amorphous InGaZnO4 of low density (5.53 g/cm³), O atom (bonded to 1 In, 1 Ga and 2 Zn; to 1 In, 1 Ga and 1 Zn without the defect; 3.94 Å from the defect) at interstitial H (charge +1; as a hydroxyl; nearest metals Zn at 2.5 Å, In at 2.6 Å, Zn at 2.6 Å, Ga at 2.7 Å and Zn at 2.9 Å) by HSE06 on r2SCAN geometries (remark: such values missed their lab check; a learned potential made the glass; the structure isn't a minimum in HSE06; includes a lasting rearrangement of the glass) → quadrupole coupling C_Q of ¹⁷O 4.36 MHz